First-principles data

Calculations on bis(ethylcyclopentadienyl)ruthenium adsorbed on a full inhibitor layer of chlorotrimethylsilane (bound by SiMe3Cl → SiC3H8Cl* + ½ H2; 1.9 per nm²) on bare Ru(0001) (1.57 nm² cell) with optB88-vdW//r2SCAN+rVV10 (remark: not checked against measurements) yield a ΔE_ads for the molecularly adsorbed state (negative = stable) of -1.13 eV. Calculations on H2 adsorbed on a full inhibitor layer of 2,2,6,6-tetramethyl-3,5-heptanedione (enol) (bound by Hthd → C11H19O2* + ½ H2; 1.3 per nm²) on Cu (111), bare (1.48 nm² supercell) with r2SCAN+rVV10 (remark: this method missed its lab check on layers' densities and losses) yield a ΔE_ads for the molecularly adsorbed state (negative = stable) of -0.01 eV. With optB88-vdW//r2SCAN+rVV10, we obtain for MoCl5 adsorbed on a full inhibitor layer of HCOOH (bound by HCOOH + NH2* → CHO2* + NH3; 4.3 per nm²), less one molecule per cell, on amorphous Si3N4 with 4.3 NH2 and 4.3 NH per nm² (1.16 nm² cell) (remark: not checked against measurements; one patch of a glass that a learned potential made; the slab has a lower form) a ΔE_ads for the molecularly adsorbed state (negative = stable) of -1.34 eV. Calculations on dichlorobis(cyclopentadienyl)hafnium adsorbed on a full inhibitor layer of bis(dimethylamino)dimethylsilane (bound by SiMe2(NMe2)2 + H* → SiC4H12N* + C2H7N; 2.1 per nm²), less one molecule per cell, on non-crystalline SiO2 with 4.1 surface OH groups per square nanometer (1.45 nm² supercell) with optB88-vdW//r2SCAN+rVV10 (remark: not checked against measurements; one patch of a glass that a learned potential made; the reference layer relaxed to a lower form; the slab has a lower form) yield a ΔE_ads for the molecularly adsorbed state (negative = stable) of -1.12 eV.